DFT results

[PET-MAD, on structures that it relaxed and DFT didn't] RuNbO4 (space group I41md), (100) surface (remark: on (100), O next to Ru, H to O): activation energy for H2O* dissociation (ML potential energies and geometries) = 1.08 eV, transition-state energy E_TS for dissociative adsorption of H2O (ML force field for both relaxation and energies) = -0.31 eV, machine-learned force field (MLFF) energy of side-by-side H2O dissociation products at MLFF-optimized geometries = -0.61 eV